monoclinic HfO2 (space group P21/c), In on Hf's site next to N on O's site, charge -1, spin 1/2, on the O site with 3 Hf at a mean 2.08 Å, about C1 symmetry, nucleus: Hf with 6 O at 2.04 to 2.23 Å and 1 N at 2.10 Å, 2.1 Å from the atom with the most spin by DD-PBE0 on HSE06 geometries (remark: this charge is never the stable one) => N↑ − N↓ in the atom's Voronoi cell 0.001 electrons
4H-SiC (space group P63mc), P on C's site next to vanadium (V, which isn't a vacancy) on Si's site, 4H polytype, charge 0, spin 1, on the quasi-cubic site of C and the quasi-cubic site of Si, about C3v symmetry, nucleus: Si with 3 C at 1.86 to 1.88 Å and 1 P at 2.15 Å, 3.72 Å from the atom with the most spin, mean of 3 alike by PBEsol on HSE06 geometries => N↑ − N↓ in the atom's Voronoi cell 0.017 electrons
diamond cubic Si (space group Fd3̄m, no. 227), substitutional Se complexed with a Cl interstitial defect, charge 0, spin 1/2, about Cs symmetry, nucleus: Si with 3 Si at 2.33 to 2.36 Å and 1 Se at 2.46 Å, with the most spin, mean of 2 alike by r²SCAN on HSE06 geometries (remark: probably depends on the cell's size; sensitive to the k-mesh) => N↑ − N↓ in the atom's Voronoi cell 0.063 electrons